DFT results

BaMgAlGe2 (space group I-4m2); r²SCAN; ωp 3.75 eV; rms band velocity at the Fermi level 5.87 ×10⁵ m/s; bulk resistivity × electron mean free path 22.5 ×10⁻¹⁶ Ω m²; minimum plasma frequency 2.94 eV; maximum plasma frequency 4.99 eV; best-axis ρλ 13.6 ×10⁻¹⁶ Ω m²
orthorhombic La3Al2 (space group #71); r²SCAN (remark: metallic, and in good metals electrons carry most of the heat); B/G ratio 1.75; vl 3.93 km s⁻¹; transverse speed of sound 2.24 km s⁻¹; average sound velocity 2.49 km s⁻¹; ΘD 240 K; minimal lattice thermal conductivity (k_min) 0.49 W m-1 K-1